Computed values

| Compound | Symmetry | System | Functional | Remark | Result |
|---|---|---|---|---|---|
| VO₄BFH (110) | No. 2 | - | r2SCAN+U+rVV10 | perhaps lowered by a distortion | specific surface energy 0.24 J/m2 |
| defect zinc-blende Si₃P₄ (111) | - | - | r2SCAN | may be polar | specific surface energy 0.96 J/m2 |
| HfCo2Si2 | I4/mmm | - | r2SCAN | - | calculated VBM–CBM gap 0.00 eV |
| AgIrO3 | Fd-3m | - | r2SCAN | - | D_calc 9.07 g/cm³; ΔE vs. competing phases 30 meV/atom; atomization energy per atom 4.29 eV per atom; electronic density of states at the Fermi level N(E_F) 0.26 per eV per atom |
| AgSr₂P | No. 166 | - | r2SCAN | - | volume 33.0 Å³/atom |
| Hf3N4 | P63/m | (21-30) surface | r2SCAN | - | specific surface energy 1.42 J/m2 |
| Na2FeAlO4 | I-4 | neutral O vacancy | r2SCAN+U | - | ΔM_tot per vacancy -2 μ_B |
| Ni2B | Cmce | (310) surface, no spin | r2SCAN | - | specific surface energy 2.44 J/m2 |
| InAg₃F₆ | No. 132 | - | r2SCAN+rVV10 | or more | hole effective mass in the heaviest direction 50 m₀ |
| CuNdLi₂OSe₂ | No. 129 | - | r2SCAN+rVV10 | - | volume 17.3 Å³/atom |
| SnHgF₆ | No. 148 | Y_{Hg} | the study of a defect in HSE06 (with r2SCAN+rVV10's lattice and size correction) | - | HSE06 defect acceptor level above the VBM 4.56 eV |
| Ta₇GdO₁₉ | No. 188 | - | HSE06 | - | calculated VBM–CBM gap 4.80 eV |
| Ru₁₅WSi₁₆ | No. 225 | - | r2SCAN | - | net spin moment 0.00 μ_B/atom |
| Sn₂AuPd₅ | No. 123 | - | r2SCAN | - | net spin moment 0.00 μ_B/atom |
| KLa2Au4 | I4/mmm | - | PBEsol | - | rigidity modulus 17 GPa; Young's modulus of elasticity 43 GPa |
| CuLiSi₂B₁₂ | No. 9 | - | HSE06 | - | calculated direct band gap 2.49 eV |